DFT results

formula & symmetry & system & theory & result \\
\hline
Ca$_{3}$YTe$_{4}$ & Cmmm & - & RPBE & adsorption energy of H by RPBE -0.09 eV; adsorption energy of Cl by RPBE -2.27 eV; adsorption energy of H less that of Cl by RPBE 2.18 eV \\
Nb$_{4}$N$_{5}$ & I4/m & dilute K solute & r²SCAN & heat of solution of K on Nb's site 2.94 eV; heat of solution of K on Nb's site at saturation 4.07 eV; change of volume by one atom of K on Nb's site 10.3 Å³; binding energy of K on Nb's site with a vacancy 0.33 eV \\
ZnMnTeO$_{6}$ & P-31c & - & r²SCAN & largest atomic moment 2.47 μB; magnetisation 0.00 T; lead of parallel spins over the best other order -6 meV per magnetic atom \\
Zr$_{4}$O & Pm-3m & - & r²SCAN & density 6.72 g/cm³; energy above competing phases 35 meV/atom; cohesive energy 6.30 eV/atom; states at Fermi level 0.66 per eV per atom \\
kesterite Ag2ZnGeS4 & I-4 & - & r²SCAN+rVV10 & elongation of the equilibrium shape 1.12; flatness of the equilibrium shape 1; share of the equilibrium shape on its main form of face 65 %; mean surface energy of the equilibrium shape 0.59 J/m²; formation energy of a 5 nm particle -0.372 eV per atom; sphericity of the equilibrium shape 0.93 \\
ZnInGaTe4 & I-4 & - & r²SCAN with spin-orbit coupling & split-off energy of the valence edge in r2SCAN 0.833 eV; spin splitting at the valence edge in r2SCAN 0.000 meV; linear coefficient of the valence edge's spin splitting in r2SCAN 0.20 eV Å; share of Rashba's pattern in the valence edge's spins in r2SCAN 0.00 %; spin splitting at the conduction edge in r2SCAN 0.000 meV \\
Ga$_{4}$SnO$_{8}$ & C2/m & - & HSE06 & calculated band gap 4.06 eV \\
AgCu$_{7}$P$_{8}$N$_{16}$ & I-4 & - & B3LYP & calculated band gap 4.00 eV \\
Ti$_{4}$InN & Cmcm & (150) face & r²SCAN & work function 4.35 eV \\
wurtzite-derived Zn$_{3}$MoN$_{4}$ & - & - & G0W0@r²SCAN, before the exciton & calculated band gap by G0W0, before the exciton 3.33 eV \\
Cu$_{23}$In$_{6}$ & Fm-3m & - & r²SCAN & density 8.95 g/cm³; energy above competing phases 37 meV/atom; cohesive energy 3.57 eV/atom; states at Fermi level 0.31 per eV per atom \\
Ga$_{2}$SeS & P3m1 & - & an optimally tuned hybrid (PBE-based, with a spin-orbit correction) & calculated excess of the least direct gap over the band gap, by the optimally tuned hybrid 0.84 eV \\